According to r2SCAN, β-brass (CuZn) (Pm-3m) has a plasma energy of 9.9 eV, a root mean square Fermi speed of 1.40 ×10⁶ m/s, a coupling weighted logarithmic mean phonon energy of 13 meV, a coupling weighted root mean square phonon energy of 16 meV, a lambda times mean square phonon energy of 78 meV² and a phonon energy below which half of lambda lies of 13 meV.